First-principles data

formula	space group	system	theory	remark	formation energy E_f [eV]
thortveitite-type In2Si2O7	-	neutral vacancy on the silicon sublattice, 33-atom supercell, elemental reference states	DFT-PBE	-	14.9
B2 CuSc	#221	neutral scandium-on-copper antisite, 32-atom supercell, Cu-rich conditions	MACE-MPA-0 (machine-learned potential)	-	2.1
sinoite (Si2N2O)	-	neutral vacancy on the silicon sublattice, 30-atom supercell, elemental reference states	DFT-PBE	doubtful: it includes the strain energy of another functional's geometry	12.4
monoclinic GeSi3	#10	neutral vacancy on the silicon sublattice (next to 4 Si), 32-atom supercell, Ge-rich conditions	PET-OMat-S (machine-learned potential)	-	3.5
monoclinic BiSbS3	#8	neutral vacancy on the sulfur sublattice (next to 2 Sb), 30-atom supercell, elemental reference states	DFT (LDA)	doubtful: it includes the strain energy of another functional's geometry	1.8
tetragonal AlGaIn2Sb4	#115	neutral antimony-on-gallium antisite, 32-atom supercell, elemental reference states	DFT-PBE	doubtful	1.0
rhombohedral GaInO3	#161	neutral indium-on-gallium antisite, 40-atom supercell, elemental reference states	PET-OMat-S+D3(BJ) (machine-learned potential)	-	0.9
monoclinic IrNi3Si4	#6	neutral iridium-on-nickel antisite (site 2 of 3), 32-atom supercell, elemental reference states	DFT-PBE	doubtful: it includes the strain energy of another functional's geometry	-0.2
cubic ScMg4Na	#216	neutral scandium-on-sodium antisite, 24-atom supercell, elemental reference states	PET-MAD-S 1.6 (machine-learned potential)	-	-0.9
Bi5SbSeTe8	-	neutral Se-on-Te antisite (site 2 of 8) in a sheet, 30-atom cell, from the pure elements	DFT-PBEsol	-	-0.1
SnPtSSe3	Pm	neutral O interstitial, 24-atom cell, from the pure elements	rev-vdW-DF2	-	-0.9
tetragonal ZnPt5P	#123	neutral zinc-on-platinum antisite (12-fold site), 28-atom supercell, elemental reference states	DFT-PBE	-	-0.5
orthorhombic Ga3In3PAs5	#25	neutral vacancy on the indium sublattice (next to 2 As and 2 P), 24-atom supercell, elemental reference states	WC	doubtful: it includes the strain energy of another functional's geometry	3.3
rhombohedral NiTiSi4	#166	neutral titanium-on-silicon antisite (10-fold site), 24-atom supercell, elemental reference states	DFT-PBE	-	-0.2
ZrN	P63/mmc	neutral Zr vacancy, 36-atom cell, N-rich	DFT-PBE	doubtful: it includes the strain energy of another functional's geometry	0.6
tetragonal NiCo3Si8	#139	neutral native nickel interstitial, 24-atom supercell, elemental reference states	DFT-r2SCAN	doubtful: it includes the strain energy of another functional's geometry	0.1